Computed values

Q: What does DFT-r2SCAN give for an In atom (bonded to 6 O; 3.60 Å from the defect) at an O vacancy (charge +2; the missing O was bonded to 4 Zn; nearest metals Zn at 1.9 Å, Zn at 2.3 Å, Zn at 2.3 Å, Zn at 2.6 Å and Zn at 3.1 Å) in a-In-Zn-O (cation ratio In:Zn = 1:5) (remark: not checked against measurements; a learned potential made the glass; without the cell's charged background, about 0.2 eV higher per unit of positive charge; with the core hole its sign may differ)?
A: The initial-state In 1s binding-energy shift (relative to its element's mean in the defect-free film) is -0.25 eV and the initial-state In 1s binding-energy shift (relative to the same atom without the defect) is 0.07 eV.

Task: estimate the CCSD(T)//ωB97X-D3(BJ) result for the electron-induced loss of a singly charged fluorine cation from gas-phase GaFBr2 leaving neutral GaBr2 and 2 free electrons (remark: not checked against measurements).
Answer: thermochemical threshold energy at 0 K 22.54 eV

Q: What does DFT-HSE06 give for oxygen vacancy in low-density amorphous InGaZnO4 (5.24 g/cm³) (3 sites averaged, 2 In and 2 Zn around the O site, E_F at the conduction band minimum, chemical potential referenced to ½O2) (remark: a learned potential made the glass; not checked against measurements)?
A: The formation energy (charge 0) is 3.38 eV.

Q: What does PBEsol (partly with r2SCAN force constants) + T-matrix and Boltzmann transport give for Gd on Ga's site in wurtzite GaN [P63mc] (neutral, 1e20 defects/cm³, averaged over directions) (remark: the same calculation in r2SCAN missed its lab check; from a small supercell, whose images affect the defect strongly)?
A: The lattice thermal conductivity at 300 K (with only the defect's mass change) is 124 W/(m K) and the lattice thermal conductivity at 300 K (with only the defect's force-constant change) is 123 W/(m K).

Task: estimate the r2SCAN+rVV10 result for Y-substituted Al0.75Sc0.25N in the zinc blende structure, with an Y cation site fraction of 16.7% (zero pressure, one Al28Sc12Y8N48 SQS).
Answer: effective coordination number of N 3.7 and mean bond length of N 1.981 Å

Q: What does rev-vdW-DF2 give for the reaction MoHCp(CO)* → MoH(Cp)* + CO* on Mo(110) (remark: this method puts whole depositions too far uphill)?
A: The reaction energy (each species adsorbed separately) is 0.61 eV.

Task: estimate the r2SCAN+rVV10//rev-vdW-DF2 result for NH2 on Si-terminated t-WSi2(112) (lateral cell area: 1.24 nm²) (remark: not checked against measurements; the surface itself rearranges; may be far too high, as forms that rebuild the surface were set aside).
Answer: mean formation energy per adsorbate (16.9 per nm², against NH3(g) and H2(g)) -0.23 eV

Q: What does PBE0-D3(BJ)//ωB97X-D3(BJ) give for the gas-phase dissociative ionization e⁻ + BCl2(AsH3) → BCl(AsH3)⁺ + Cl + 2 e⁻ (remark: not checked against measurements)?
A: The thermochemical threshold energy at 0 K is 11.22 eV.

Task: estimate the RPBE//rev-vdW-DF2 result for the surface reaction SiCl4_ad → SiCl3_ad + Cl_ad on Si-precovered, Si-terminated C54-TiSi2(111) (8.8 Si_ad nm⁻²) (lateral cell area: 1.36 nm²) (remark: DFT didn't follow the whole path; the reactant is unbound in this method, so this means little).
Answer: activation barrier from the adsorbed reactant 1.01 eV

Task: estimate the LAK on r2SCAN geometries result for a Ga atom (bonded to 4 O at 1.85 to 1.97 Å) (the lower in coupling of 2 such) in a-Ga-Zn-O (cation ratio Ga:Zn = 5:1) (quenched sample no. 2, free of defects) (remark: such values missed their lab check; a learned potential made the glass).
Answer: quadrupole coupling C_Q of ⁷¹Ga -24.4 MHz

Task: estimate the r2SCAN+rVV10 result for the band of the O-H stretch of OH bonded to Hf and Zn (one mode per cell) at the reacting site after the step O-H* + ZnEt2 → O-ZnEt* + C2H6 on hydroxylated monoclinic HfO2(-111), with 2.3 terminal OH and 2.3 bridging OH per nm² (1.3 nm² cell) (remark: not checked against measurements; the product may have lower forms).
Answer: infrared intensity (per cell, field normal to the surface) 6.0 km/mol

Q: What does ωB97M-V/SMD//B3LYP-D4 with 12 explicit outer waters give for the ligand substitution [Co(CH2N5)(H2O)5]⁺ + CH2N5⁻ → [Co(CH2N5)2(H2O)4] + H2O in aqueous solution (ligand, in any protonation state: 5-aminotetrazolate) (remark: this method missed its lab check; the method's mean absolute error on like measurements is 1.8 log units)?
A: The log10 of the binding constant at 25 °C is 0.2 and the standard Gibbs energy of reaction at 25 °C is -0.9 kJ/mol.

Task: estimate the RPBE on r2SCAN geometries result for substitutional Mo on the Ta site in amorphous Cu50Ta50 (averaged over sites) (remark: not checked against measurements; a learned potential made the glass; only 2 sites gave a value).
Answer: substitution energy (against bulk Mo and bulk Ta) 0.07 eV

Q: What does ωB97M-V//ωB97X-D3(BJ) give for the gas-phase protolysis Rh(CH2CHCH2)3 + HCOOH → Rh(CH2CHCH2)2(HCOO) + CH3CHCH2 (remark: this method missed its lab check on activation energies; part of the path wasn't followed, so the barrier may be higher)?
A: The activation enthalpy at 298 K (from separated reactants, singlet path) is 49.9 kJ/mol.

Q: What does optB88-vdW//rev-vdW-DF2 give for loss of one H atom from adsorbed SiHCH3 to the surface, forming SiCH3* and H*, on Si-terminated Mo3Si(110) (remark: not checked against measurements)?
A: The reaction energy (each species adsorbed separately) is 0.31 eV.

Q: What does CCSD(T)//ωB97X-D3(BJ) give for the gas-phase dissociative ionization e⁻ + PH2(OH) → PH(OH) + H⁺ + 2 e⁻ (remark: not checked against measurements)?
A: The thermochemical threshold energy at 0 K is 16.85 eV.

Q: What does CCSD(T)//ωB97X-D3(BJ) give for the gas-phase dissociation SeCl(OiPr) → Se(OiPr) + Cl (remark: not checked against measurements)?
A: The bond dissociation energy at 0 K is 2.61 eV.

Q: What does RPBE//r2SCAN+rVV10 give for the reaction La* + 3 F* + Al(CH3)3(g) → La vacancy + LaF2(CH3)(g) + AlF(CH3)2(g) at a top La atom (originally bonded to 9 F) on LaF3(0001) (1.33 nm² cell) (remark: r2SCAN+rVV10 missed its lab check on which materials etch)?
A: The overall reaction energy per atom removed is 3.78 eV.

Q: What does LAK ΔSCF on r2SCAN geometries give for the mean line of the regular O atoms 3 to 5.5 Å from the metal in the orthorhombic Hf0.5Zr0.5O2 in a stack of TiN(111)/Hf0.5Zr0.5O2 (orthorhombic)/TiN(111) + 5.6 O/nm² (remark: one small model of the interface; the oxide has a head-to-head domain wall; the oxide's binding energies are probably too high)?
A: The core-level O 1s binding energy (from the Fermi level, calibrated to one measured line) is 531.75 eV.

Task: estimate the r2SCAN+rVV10 result for single In atom on freestanding graphene with a divacancy reconstructed into three pentagons and three heptagons (TS for passing through the sheet) (remark: the spin state depends on the k-mesh).
Answer: Hirshfeld moment of In 0.03 μB and net spin moment 0.92 μB

Q: What does ωB97X-D3(BJ) give for the TS of the ligand exchange InCl3(g) + Si2H6(g) → InHCl2(g) + SiH3SiH2Cl(g) (on the S = 0 spin surface)?
A: The magnitude of the imaginary frequency is 333 cm-1, the In-Si distance (additional bond between the two reactants) is 3.09 Å, the In-Si Mayer bond order (additional bond between the two reactants) is 0.17 and the total Hirshfeld charge on the first reactant's atoms is -0.04 e.

Task: estimate the ωB97X-D3(BJ) result for gaseous SiFBrI2 (name: bromofluorodiiodosilane).
Answer: F-Si-I angle 108 degrees and I-Si-I angle 111 degrees

Q: What does r2SCAN+rVV10 give for a free-standing (001) film of 2 cation layers cut from brookite (Pbca) TiO2 (indexed on a 9.2 × 5.4 × 5.1 Å cell, bare) (remark: not checked against measurements; the film left that phase as it relaxed, and what it became depends on the search)?
A: The mean cation Bader charge in cation layer 1 (counted from the surface, mean of both faces) is 2.26 e.

Q: What does B2GP-PLYP-D3(BJ)//ωB97X-D3(BJ) give for the gas-phase dissociative electron attachment e⁻ + NbBr4 → NbBr3⁻ + Br (remark: not checked against measurements)?
A: The thermochemical threshold energy at 0 K is 1.46 eV.